Simulation summary

Formula  Symmetry  Method  Mass per unit volume [g cm⁻³]  E_hull (compound itself excluded from the hull) [meV atom⁻¹]  Electronic DOS g(EF) [per eV per atom]
Ta4O  P2/c  PBEsol  16.21  51  0.50